First-principles data

| Formula | Space group | Method | Distance between the nearest palladium and indium atoms [Å] | Distance between the nearest palladium and antimony atoms [Å] |
|---|---|---|---|---|
| orthorhombic Pd₄InSb | Pnma | DFT (r2SCAN) | 2.64 | 2.64 |